{"formula": "wurtzite GaN", "sg": "P63mc", "case": "B on Ga's site next to F on N's site, charge +1, spin 1/2, about C1 symmetry, nucleus: Ga with 4 N at 1.93 to 1.96 Å, 3.15 Å from the atom with the most spin", "xc": "r2SCAN on HSE06 geometries", "remark": "this charge is never the stable one", "e²qQ/h for ⁶⁹Ga [MHz]": 3.09, "∫(ρ↑ − ρ↓) dV over the atom's Voronoi cell [electrons]": 0.011}